First-principles data

Ni3La7 (P63mc), structure optimized with r2SCAN; HSE06 + Boltzmann transport with a constant mean free path (remark: the same calculation in r2SCAN missed its lab check); ordinary weak-field Hall coefficient at 295 K (negative if electron-like) (field along a): 3.81 ×10⁻¹⁰ m³/C; ordinary weak-field Hall coefficient at 295 K (negative if electron-like) (field along c): -13.7 ×10⁻¹⁰ m³/C; ordinary weak-field Hall coefficient at 295 K (negative if electron-like) (averaged over directions): -2.01 ×10⁻¹⁰ m³/C
reaction cod* + O* → cyclo[CH2CH2CHCHCH2CHCHCH]* + OH* on Rh(211), cod: 1,5-cyclooctadiene; rev-vdW-DF2; C-H distance in the transition state (breaking bond): 1.47 Å; H-O distance in the transition state (forming bond): 1.14 Å; magnitude of the transition state's imaginary frequency (rigid slab): 947 cm-1; net Bader charge on the adsorbate in the transition state: -0.64 e; zero-point correction to the forward barrier: -0.17 eV
GaN(0001) with 0.75 ML NH2 and 0.25 ML NH3 on the top-layer Ga atoms, band of the torsion of NH2 bonded to Ga (the 3rd highest in wavenumber of 4 such; 3 modes per cell), cell area 1.0 nm²; rev-vdW-DF2 (remark: the slab has an unscreened polarization field); harmonic wavenumber (intensity-weighted mean): 441 cm-1
reaction AlCpCl2* → AlCpCl* + Cl* on Al/Rh-terminated RhAl(110); rev-vdW-DF2 (remark: this method puts whole depositions too far uphill); reaction energy (each species adsorbed separately): -0.06 eV
Pca2_1 HfO2 (010) slab in vacuum (6 cation layers), unpassivated film, in-plane lattice biaxially strained by -1.5%, c is the polar axis; r2SCAN+rVV10 (remark: this method missed its lab check); change from the bulk in the spacing between cation layers 1 and 2 (counted from the surface, mean of both faces): 10.4 %; change from the bulk in the spacing between cation layers 2 and 3 (counted from the surface, mean of both faces): -0.3 %; change from the bulk in the spacing between cation layers 3 and 4 (counted from the surface, mean of both faces): 0.2 %
MoH2(EtCp)2 adsorbed on Mo(110); rev-vdW-DF2; shortest bond from adsorbate Mo to surface Mo: 2.67 Å; shortest bond from adsorbate C to surface Mo: 2.15 Å; shortest bond from adsorbate H to surface Mo: 1.90 Å; longest C-C bond length within the adsorbate: 1.53 Å; longest Mo-C bond length within the adsorbate: 2.42 Å; longest Mo-H bond length within the adsorbate: 2.09 Å
thermal atomic layer deposition of Al3Ti from TiCl4 followed by Al(CH3)3 on the Al-terminated Al3Ti(110) surface, doses: 10 Pa for 2 s then 100 Pa for 10 s, with 5 s purges; a mean-field microkinetic model on rev-vdW-DF2 (worse than guessing on published processes) (remark: this model missed its lab check; saturation is unsure, as dense layers rebuild the surface; the cycles deposit an excess of the co-reactant's metal, with solid C favoured; the co-reactant alone keeps depositing its own metal); net Al growth per cycle (400 °C): 2.4 atoms/nm²; net Ti growth per cycle (400 °C): 0.00 atoms/nm²
a-InGaZnO (In:Ga:Zn = 4:1:1), O atom (bonded to 1 In and 2 Zn at 1.82 to 2.06 Å), defect-free quenched configuration #2; DFT (r2SCAN) (remark: such values missed their lab check; a learned potential made the glass); quadrupole coupling C_Q of ¹⁷O: 3.75 MHz; field-gradient asymmetry η: 0.50
Ni2Al3 (P-3m1), off-center N on Al's site, the 1a Al site; RPBE (remark: not checked against measurements); formation energy relative to that of N's most stable site (extreme Ni-rich limit, where a native defect costs no energy): 2.51 eV; formation energy relative to that of N's most stable site (extreme Al-rich limit, where a native defect costs no energy): 3.93 eV; formation energy relative to that of N's most stable site (chemical potentials midway between their two extremes): 3.19 eV
aqueous-phase hydrolysis of the Si-Ge linkage by H3O⁺ in the Si(GeH3)(OH)2-GeH3 cluster representing SiGe, 1 M etchant, +3 explicit H2O, direct reaction, no adduct formed; ωB97M-V/C-PCM//B3LYP-D4 (remark: this method missed its lab check; probably too high, as the hydronium must stay beside the bond; ωB97M-V's barriers for Ge and SiGe are far above those from measured etch rates); Gibbs energy barrier at 25 °C (largest rise from the reactants or any minimum reached first): 150.5 kJ/mol; log10 of the Eyring rate per bond in s⁻¹ (25 °C, 1 mol/L of etchant): -13.6
CH2* → CH* + H* on Ir(111) already carrying 3.9 × 10¹⁴ C adatoms/cm², surface cell area 1.03 nm²; harmonic transition-state theory on r2SCAN+rVV10//rev-vdW-DF2 (remark: the same calculation in rev-vdW-DF2 missed its lab check on clean surfaces' barriers; an adsorbed state may be short-lived; the search may have missed a lower arrangement of the layer); log10 of the forward rate constant in s⁻¹ (200 °C): 13.0; log10 of the forward rate constant in s⁻¹ (300 °C): 13.1; log10 of the forward rate constant in s⁻¹ (400 °C): 13.1
Hf0.5Zr0.5O2:Ba (3.12 cat%) in the monoclinic P21/c phase with compensating V_O on 1.56% of sites, -1% biaxial strain relative to the polar phase's (001) plane, lowest-energy orientation for this phase, one Zr16Hf15BaO63 SQS cell; HSE06 on r2SCAN+rVV10 geometries (remark: not checked against measurements); theoretical band gap (counting any defect levels): 5.40 eV
hydroxylated α-Al2O3(0001) surface with 15.3 bridging OH groups per nm², O atom (bonded to W) of intact adsorbed WOF4, adsorption density 0.73 nm⁻²; r2SCAN ΔSCF on r2SCAN+rVV10 geometries (remark: its lab check passed, but had no case like this; less sure, as electrons probably drifted into a level that the hole pulls down); core-level O 1s binding energy (from the vacuum level of the adsorbate-free surface, calibrated to one measured line): 536.71 eV; core-level O 1s binding-energy shift (relative to the substrate's own line): 2.47 eV; final-state (screening) part of the O 1s shift (relative to the substrate's own line): -0.52 eV
a free-standing (-111) film of 6 cation layers cut from monoclinic (P21/c) HfO2, bare, doped with 1 Si for Hf per 44 Å² cell, dopants in the middle layers; r2SCAN+rVV10 (remark: not checked against measurements; the k-mesh can miss a band edge); ionisation energy (face with the higher vacuum level): 6.87 eV; ionisation energy (face with the lower vacuum level): 6.80 eV; electron affinity (face with the higher vacuum level): 2.60 eV; electron affinity (face with the lower vacuum level): 2.52 eV; theoretical band gap (counting any surface states): 4.27 eV
6-atom Pt cluster on TiN(111) terminated by a complete NH layer at the positions of the next N layer, most stable configuration found, no reaction with the surface; r2SCAN+rVV10 (remark: this method missed its lab check; a larger cell may hold a lower, longer shape; an idealized termination); energy per atom relative to the bulk metal: 2.16 eV; binding energy per atom against free atoms (positive if bound): 3.95 eV
post-reactive complex for Ir(CH2CHCH2)(CO)3 + Si2H6 → IrH(CO)3 + CH2CHCH2SiH2SiH3 (ligand exchange, gas phase), spin multiplicity 1; r2SCAN-D4//ωB97X-D3(BJ) (remark: not checked against measurements); enthalpy at 298 K relative to the separated reactants: -67.6 kJ/mol
amorphous oxide of In and Ga in the atomic ratio 1:1, O atom (neighbours Ga at 1.81 Å (which has 4 O), Ga at 1.89 Å (5 O), In at 2.16 Å (6 O)), defect-free quenched configuration #3, spectral broadening 1 eV, measured ZnO peak used as the energy calibration standard; r2SCAN with half a core hole (remark: not checked against measurements; a learned potential made the glass); peak cross-section of the O K-edge absorption (1st of 2 peaks): 1.24 Mb; peak cross-section of the O K-edge absorption (2nd of 2 peaks): 1.08 Mb
the gas-phase dissociative electron attachment e⁻ + SnOCl2 → SnOCl⁻ + Cl; ωB97M-V//ωB97X-D3(BJ) (remark: not checked against measurements); thermochemical threshold energy at 0 K: -0.44 eV
CH2CHCC(ads) → CHCHCC(ads) + H(ads) on the Ru(10-15) surface; r2SCAN+rVV10//rev-vdW-DF2 (remark: the same calculation in rev-vdW-DF2 missed its lab check); activation barrier from the adsorbed reactant: 0.58 eV
an O vacancy with added F near the interface of amorphous Al2O3 on amorphous InGaZnO4, 6.6 Å into the amorphous InGaZnO4 from interface 2; HISS (remark: one site in one model; a lower structure may be missing; not checked against measurements); passivation reaction energy (negative if exothermic) exchanging atoms with F2 molecules (Fermi level at mid-gap of amorphous InGaZnO4): -3.11 eV; passivation reaction energy (negative if exothermic) from HF, releasing 1/2 H2 (Fermi level at mid-gap of amorphous InGaZnO4): -0.07 eV
the gas-phase dissociation SiF2ClBr → SiF2Cl + Br; r2SCAN-D4//ωB97X-D3(BJ) (remark: not checked against measurements); bond dissociation energy at 0 K: 4.07 eV
one Hf atom on free-standing pristine hexagonal bilayer SiO2, at the transition state for passing through; r2SCAN+rVV10; deformation energy of the sheet: 7.70 eV
a-InGaZnO (In:Ga:Zn = 2:1:2), O atom (bonded to 1 In, 1 Ga and 2 Zn; 2.96 Å from the defect) at an O vacancy (charge 0; the missing O was bonded to 1 In and 3 Zn; nearest metals Zn at 1.5 Å, Zn at 1.6 Å, In at 2.0 Å, Zn at 3.1 Å and Ga at 3.6 Å); LAK on r2SCAN geometries (remark: such values missed their lab check; a learned potential made the glass); quadrupole coupling C_Q of ¹⁷O: -2.08 MHz
the gas-phase dissociation CuCp(NMe3)⁻ (in loosely held pieces) → CuCp⁻ + NMe3; ωB97M-V//ωB97X-D3(BJ) (remark: not checked against measurements; a structure keeps a stray imaginary mode; the ion is at best metastable; a dipole-bound anion wouldn't show in this basis); dissociation energy at 0 K: 0.20 eV